Q: What does r²SCAN give for Zr5Ge3 on AlGaAs2(110)?
A: The specific interfacial energy is 0.25 J/m2.

Task: estimate the a dielectric-dependent hybrid + SOC result for the β-Al0.25Ga1.75O3/β-Al0.75In0.25GaO3 interface on a (−201) β-Al0.25Ga1.75O3 substrate.
Answer: E_c(second layer) - E_c(first layer) 0.337 eV, calculated energy gap of the first layer 5.306 eV and calculated energy gap of the second layer 5.570 eV

Q: What does r²SCAN give for a film of HfPt3 on gallium nitride (000-1)?
A: The specific interfacial energy is 1.51 J/m2.

Q: What does r2SCAN+rVV10 with HSE06 band edges give for hexagonal boron nitride (0001) on a germanium monosulfide (100) substrate?
A: The E_v(film) - E_v(substrate) is -1.57 eV and the E_c(film) - E_c(substrate) is 2.26 eV.

Q: What does HSE give for Ge in place of Si at the interface of TiSi(001) on Si(111) (1.95×10¹⁴ per cm²) (remark: the contact is strongly strained; an idealized interface; the same calculation in r2SCAN failed its lab check)?
A: The energy on the substitutional site in the interior of Si relative to the main interface site is 0.09 eV, the energy difference ΔE (substitutional site in the 3rd Si atomic plane minus main interfacial site) is 0.08 eV, the energy of the substitutional solute in the first atomic layer on the Si side, relative to the primary interface site is 0.00 eV, the total energy with the impurity replacing Si in the first atomic layer of TiSi minus that with it at the main interface site is 0.05 eV and the relative energy (Si site in bulk-like TiSi vs. main interface site) is 0.31 eV.

Task: estimate the r2SCAN+rVV10 result for P42/mnm MgF2(100) on P42/mnm RuO2(100) (remark: an idealized interface; this method failed its lab check).
Answer: reciprocal of the frozen-ion interface capacitance per unit area 2.3 m²/F and clamped-ion equivalent oxide thickness change ΔEOT 0.8 angstrom

Q: What does r²SCAN give for Cr3Mo on amorphous HfO2 (remark: a learned potential made the glass; this method failed a lab check: effective work function on HfO₂)?
A: The effective metal work function is 3.912 eV.

Q: What does r2SCAN+rVV10 give for yttrium dihydride (111) on a PtSb (10-10) substrate?
A: The ideal work of separation (W_sep) is 1.24 J/m2, the shortest interatomic distance across the interface is 2.84 angstrom and the contact potential across the interface is -1.71 eV.

Task: estimate the r2SCAN+rVV10 result for Fm-3m ZrN(100) on Fm-3m Li3Sb(100) (remark: this method failed a lab check: work of separation).
Answer: ideal work of separation (W_sep) 1.29 J/m2

Q: What does r2SCAN+rVV10 with HSE06 band edges give for the Cu3Al (100)/Ho2O2Se (0001) contact (remark: this method failed a lab check: a barrier's change between two metals on one substrate; 4f levels left out)?
A: The electron injection barrier is 1.79 eV and the hole injection barrier is 1.17 eV.

Task: estimate the dielectric-dependent PBE0 result for amorphous strontium titanate/monolayer tungsten disulfide (remark: a learned potential made the glass; this method failed its lab check).
Answer: calculated E_g (insulator) 5.747 eV

Q: What does r2SCAN+rVV10 give for a tungsten sulfoselenide/HfSSe van der Waals heterostructure?
A: The interlayer binding energy per unit area is 15.64 meV/Å^2, the d_int is 3.456 angstrom and the interface dipole energy is -0.017 eV.

Task: estimate the r2SCAN with HSE06 band edges result for Sc3Si5 on GaAs(001) (remark: this method failed a lab check: a barrier's change between two contacts on one III–V crystal; this method failed a lab check: a barrier's change between two nitrides or other such compounds on Si or Ge).
Answer: electron injection barrier 0.35 eV and hole injection barrier 0.87 eV

Task: estimate the r²SCAN result for a film of LaPd3 on 6H-SiC (0001).
Answer: specific interfacial energy 1.62 J/m2

Task: estimate the r2SCAN+rVV10 with HSE06 band edges result for Pm-3n Nb3Pt(111) on Pmn21 Cu3PSe4(010) (remark: this method failed a lab check: a barrier's change between two metals on one substrate).
Answer: electron injection barrier 0.64 eV and hole injection barrier 0.43 eV

Task: estimate the r2SCAN+rVV10 result for monoclinic HZO (001) [ferroelectric hafnia (100)] on a potassium fluoride (100) substrate.
Answer: ideal work of separation (W_sep) 0.92 J/m2, shortest interatomic distance across the interface 2.18 angstrom and interface dipole potential 2.56 eV

Task: estimate the r2SCAN+rVV10 result for Cu2HgSiSe4 (010) on a magnesium germanide (111) substrate.
Answer: ideal work of separation (W_sep) 0.62 J/m2, shortest interatomic distance across the interface 2.25 angstrom and interface dipole potential 1.03 eV

Q: What does HSE06 + SOC give for the Hg0.25Cd0.75S/Zn0.0625Mg0.9375Se interface on a (001) InP substrate?
A: The E_c(second layer) - E_c(first layer) is 1.435 eV, the E_v(first layer) - E_v(second layer) is 0.362 eV, the calculated energy gap of the first layer is 1.602 eV and the calculated energy gap of the second layer is 3.398 eV.

Task: estimate the r²SCAN result for Si→As substitution at the CoSi2(110)/Si(110) junction interface (at a coverage of 0.8 × 10¹⁴ atoms cm⁻²) (remark: the contact is strongly strained; an idealized interface; this method failed its lab check).
Answer: energy change on moving the impurity from bulk silicon to the interface -0.56 eV and impurity segregation energy (interface minus bulk CoSi2) -0.72 eV

Q: What does r2SCAN+rVV10 give for ruthenium dioxide (110) on an Y3TaO7 (110) substrate (remark: this method failed a lab check: work of separation)?
A: The ideal work of separation (W_sep) is 1.70 J/m2.

Task: estimate the r²SCAN result for crystalline AlMo on amorphous Al2O3 with 4.5 O/nm² between them (remark: a learned potential made the glass).
Answer: workfunction of the detached gate metal 4.778 eV and unrelaxed work of adhesion 2.595 J/m2

Task: estimate the r²SCAN result for Sb_Si substitutional defect at the Si(001)-SiO2 interface, graded-interface model (at a coverage of 1.69 × 10¹⁴ atoms cm⁻²) (remark: a nearly equal site gives another shift; an idealized interface; this method failed its lab check).
Answer: energy change on moving the impurity from bulk silicon to the interface 0.06 eV

Task: estimate the r2SCAN+rVV10 result for AuSn (10-11) on a SrHg (110) substrate.
Answer: ideal work of separation (W_sep) 1.79 J/m2, shortest interatomic distance across the interface 2.67 angstrom and contact potential across the interface 1.69 eV

Task: estimate the r2SCAN+rVV10 result for the niobium (110)/MnP-type platinum silicide (210) interface (remark: this method failed its lab check).
Answer: separation work 3.66 J/m2, adhesion work (no more than twice the surface energy of the metal) 3.66 J/m2 and contact angle 61 degrees